With r2SCAN, we obtain for BaGeLi2O4 (No. 121) an electron effective mass of 0.47 electron masses.
With HSE06+D3(BJ), we obtain for a sheet of orthorhombic P2Si (No. 62) (layer count 2) an electron effective mass of 0.25 electron masses.
Calculations on Br6Cs2MnSr (No. 164) with r2SCAN yield an electron effective mass of 1.88 electron masses.
With TASK, we obtain for As2BaCaCd (No. 36) an electron effective mass of 0.36 electron masses.
Calculations on In2AlGaSSe3 (Pm) with r2SCAN+D3(BJ) yield an electron effective mass of 0.23 electron masses.
With LDA, we obtain for AsSSi (No. 2) an electron effective mass of 0.42 electron masses.
With SOGGA11, we obtain for GaInN3Sc (No. 9) an electron effective mass of 0.31 electron masses.
With PBEsol, we obtain for Ag3Al2O6Sc (No. 12) an electron effective mass of 0.51 electron masses.
Calculations on Ag2CuSSe3Ta (No. 8) with HSE06 yield an electron effective mass of 1.06 electron masses.
With HSE12, we obtain for ordered ZnGeP1.5As0.5 (No. 5) an electron effective mass of 0.36 electron masses.
With rVV10, we obtain for a sheet of ordered Hf0.5Zr0.5SSe (No. 6) (layer number N = 1) (remark: doubtful) an electron effective mass of 0.45 electron masses.
With r2SCAN+D4, we obtain for ClKORb2 (No. 63) an electron effective mass of 0.42 electron masses.
Calculations on AlCuIrNb (No. 216) with HLE17 (remark: doubtful: the gap is so narrow that the bands may be inverted) yield an electron effective mass of 0.21 electron masses.
With r2SCAN, we obtain for BrF6Rb (No. 166) (remark: doubtful) an electron effective mass of 2.73 electron masses.
Calculations on W2SeTe3 (Pmc21) with LDA (remark: doubtful) yield an electron effective mass of 0.49 electron masses.
Calculations on Ag3TeSeS2F (Cm) with LDA (remark: doubtful) yield an electron effective mass of 0.40 electron masses.
Calculations on Br6CoMg2 (No. 162) with rev-vdW-DF2 (remark: doubtful: the gap is so narrow that the bands may be inverted) yield an electron effective mass of 3.40 electron masses.
With WC, we obtain for CaClCs2I3 (No. 71) an electron effective mass of 0.71 electron masses.
With PBEsol, we obtain for AgS4ScZr (No. 74) an electron effective mass of 0.20 electron masses.
Calculations on Ag4Zn4Al3GaTe12 (P1) with PBEsol yield an electron effective mass of 0.08 electron masses.
With MS-B86bl, we obtain for Cs2K2SnGeF12 (C2) an electron effective mass of 0.89 electron masses.
Calculations on ullmannite-type IrSSb with TASK yield an electron effective mass of 1.09 electron masses.
Calculations on MgZrO3 (Pnma) with rSCAN yield an electron effective mass of 1.11 electron masses.
Calculations on Al3AsN2 (No. 36) with HSE06 yield an electron effective mass of 0.34 electron masses.
With BLYP, we obtain for Mg3SeTe2 (No. 9) an electron effective mass of 0.19 electron masses.
With N12-SX, we obtain for a sheet of HfTiSnS6 (R3) (2 layers) an electron effective mass of 0.52 electron masses.
With r2SCAN, we obtain for a sheet of Pb2STe an electron effective mass of 0.22 electron masses.
Calculations on ordered Ga0.6Al0.4P0.8Sb0.2 (No. 44) with r2SCAN yield an electron effective mass of 0.23 electron masses.
With PBEsol+D3(BJ), we obtain for ordered ZnS0.2Se0.6Te0.2 (No. 160) an electron effective mass of 0.09 electron masses.
With HLE16, we obtain for AlF6LiRb2 (No. 164) an electron effective mass of 0.64 electron masses.
Calculations on ScInN2 (Pmc21) with r2SCAN yield an electron effective mass of 0.35 electron masses.
With r2SCAN, we obtain for SrGe2O5 (P-1) an electron effective mass of 0.34 electron masses.